DFT-r2SCAN run on NbNiB₂ in Pnma, #62 finished: mean linear thermal expansion coefficient at 300 K within the full quasi-harmonic approximation (r2SCAN) = 6.7 ppm/°C, r²SCAN percentage of the remaining modes' thermal expansion offset at 300 K by modes that stiffen with increasing volume = 0.0 %
DFT-r2SCAN run on AcTeBr in P4/nmm, #129 finished: mean linear thermal expansion coefficient at 300 K within the full quasi-harmonic approximation (r2SCAN) = 16.8 ppm/°C, proportion of the positive part of the thermal expansion coefficient α at 300 K cancelled by phonons with Grüneisen parameter γ < 0, from the r2SCAN functional = 0.0 %
DFT-r2SCAN run on ordered TaNiGe₀.₁₂₅Si₀.₈₇₅ in Pm, #6 finished: mean linear thermal expansion coefficient at 300 K within the full quasi-harmonic approximation (r2SCAN) = 7.6 ppm/°C, proportion of the positive part of the thermal expansion coefficient α at 300 K cancelled by phonons with Grüneisen parameter γ < 0, from the r2SCAN functional = 0.0 %, mean linear CTE (300–1000 K) mismatch with 8 × 10⁻⁶/K (r2SCAN) = 0.0 ppm/°C
r2SCAN, fully quasi-harmonic run on BaBiO₂I in Cmcm, #63 finished: mean linear thermal expansion coefficient at 300 K within the full quasi-harmonic approximation (r2SCAN) = 19.5 ppm/°C
DFT-r2SCAN run on HfMoAl in Cmcm, #63 finished: mean linear thermal expansion coefficient at 300 K within the full quasi-harmonic approximation (r2SCAN) = 7.0 ppm/°C, proportion of the positive part of the thermal expansion coefficient α at 300 K cancelled by phonons with Grüneisen parameter γ < 0, from the r2SCAN functional = 0.0 %
DFT-r2SCAN run on MgIrSn in F-43m, #216 finished: mean linear thermal expansion coefficient at 300 K within the full quasi-harmonic approximation (r2SCAN) = 9.7 ppm/°C, proportion of the positive part of the thermal expansion coefficient α at 300 K cancelled by phonons with Grüneisen parameter γ < 0, from the r2SCAN functional = 0.0 %
r2SCAN+rVV10 run on B1 niobium carbide finished: mean linear thermal expansion coefficient at 300 K within the full quasi-harmonic approximation (r2SCAN) = 6.4 ppm/°C, r²SCAN percentage of the remaining modes' thermal expansion offset at 300 K by modes that stiffen with increasing volume = 0.0 % [lab value: linear thermal expansion coefficient 6.65 10⁻⁶/K (293 to 1373 K)]
DFT-r2SCAN run on SrCdSbH in P4/nmm, #129 finished: mean linear thermal expansion coefficient at 300 K within the full quasi-harmonic approximation (r2SCAN) = 20.8 ppm/°C, r²SCAN percentage of the remaining modes' thermal expansion offset at 300 K by modes that stiffen with increasing volume = 0.0 %, adiabatic temperature rise per unit pressure at 300 K from r2SCAN = 11.5 K/GPa
DFT-r2SCAN run on Y₃Cu₃Sb₄ in I-43d, #220 finished: mean linear thermal expansion coefficient at 300 K within the full quasi-harmonic approximation (r2SCAN) = 15.3 ppm/°C, r²SCAN percentage of the remaining modes' thermal expansion offset at 300 K by modes that stiffen with increasing volume = 0.0 %
DFT-r2SCAN run on GeSi₂O₆ in P2₁/c, #14 finished: mean linear thermal expansion coefficient at 300 K within the full quasi-harmonic approximation (r2SCAN) = 10.5 ppm/°C, proportion of the positive part of the thermal expansion coefficient α at 300 K cancelled by phonons with Grüneisen parameter γ < 0, from the r2SCAN functional = 1 %
DFT-r2SCAN run on PrNi₄Sn₂ in I4/mcm, #140 finished: mean linear thermal expansion coefficient at 300 K within the full quasi-harmonic approximation (r2SCAN) = 13.5 ppm/°C, proportion of the positive part of the thermal expansion coefficient α at 300 K cancelled by phonons with Grüneisen parameter γ < 0, from the r2SCAN functional = 1 %
DFT-r2SCAN run on Li₅NdB₁₆O₂₈ in P1, #1 finished: mean linear thermal expansion coefficient at 300 K within the full quasi-harmonic approximation (r2SCAN) = 5.1 ppm/°C, proportion of the positive part of the thermal expansion coefficient α at 300 K cancelled by phonons with Grüneisen parameter γ < 0, from the r2SCAN functional = 13 %
DFT-r2SCAN run on BaLa₂ZnO₅ in I4/mcm, #140 finished: mean linear thermal expansion coefficient at 300 K within the full quasi-harmonic approximation (r2SCAN) = 15.2 ppm/°C, proportion of the positive part of the thermal expansion coefficient α at 300 K cancelled by phonons with Grüneisen parameter γ < 0, from the r2SCAN functional = 0.0 %
r2SCAN, fully quasi-harmonic run on SrBrCl in P-62m, #189 finished: mean linear thermal expansion coefficient at 300 K within the full quasi-harmonic approximation (r2SCAN) = 32.3 ppm/°C
DFT-r2SCAN run on NaLuSiO4 in Pnma finished: mean linear thermal expansion coefficient at 300 K within the full quasi-harmonic approximation (r2SCAN) = 8.2 ppm/°C, proportion of the positive part of the thermal expansion coefficient α at 300 K cancelled by phonons with Grüneisen parameter γ < 0, from the r2SCAN functional = 1 %, thermal expansion mismatch (r2SCAN mean α_L at 300 K vs. 17 × 10⁻⁶/K) = 9.0 ppm/°C
DFT-r2SCAN run on YRhB₄ in Cmmm, #65 finished: mean linear thermal expansion coefficient at 300 K within the full quasi-harmonic approximation (r2SCAN) = 6.8 ppm/°C, r²SCAN percentage of the remaining modes' thermal expansion offset at 300 K by modes that stiffen with increasing volume = 0.0 %